Simulation summary

r2SCAN+rVV10 run on bare Ru(0001), reaction HfCp2Cl2 → C10H9Cl2Hf* + H* (by C-H scission; HfCp2Cl2 = dichlorobis(cyclopentadienyl)hafnium) at a full inhibitor layer of acetylacetone (enol) (bound by Hacac → C5H7O2* + ½ H2; 2.5 per nm²), less one molecule per cell,, 1.57 nm² cell finished: atoms-in-molecules (AIM) charge of the reacting Ru atom at the transition state = 0.11 e, atoms-in-molecules (AIM) charge of the reacting C atom at the transition state = -0.21 e, atoms-in-molecules (AIM) charge of the reacting H atom at the transition state = -0.01 e